DFT results

SevenNet-0+D3(BJ) (machine-learned potential) run on ordered Hf0.5Zr0.25Ti0.25SSe (#12) (remark: without LO-TO splitting) finished: ω_max(Γ) = 307 cm-1